| Crystal | Theory | Distance the dopant is driven in [nm] | R_sheet [Ω/sq] | Doping abruptness at the junction [nm/decade] | N_active at the surface [10¹⁹ cm⁻³] |
|---|---|---|---|---|---|
| 20 nm Si with [P] = 7.5×10²⁰ cm⁻³ on a background of [B] = 1×10¹⁸ cm⁻³ (anneal: 1250 °C, 0.0054 s, interstitial multiplier 0.8) | Our DFT code (PBEsol) | 9.57 | 201 | 1.04 | 41.9 |
| 30 nm of Si with 1×10²¹ cm⁻³ As on 1×10¹⁷ cm⁻³ B, after 0.012 s at 1250 °C with 2 times the interstitials | VASP (LDA) | 5.48 | 178 | 0.536 | 25.1 |
| 35 nm of Si with 5×10²⁰ cm⁻³ As on 1×10¹⁷ cm⁻³ In, after 0.02 s at 1200 °C | VASP (r2SCAN) with the Fermi model | 6.43 | 192 | 0.717 | 16.6 |
| 20 nm of Si with 4×10²⁰ cm⁻³ P on 1×10¹⁸ cm⁻³ In, after 0.008 s at 1200 °C | VASP (LDA) | 8.21 | 230 | 1.07 | 33.3 |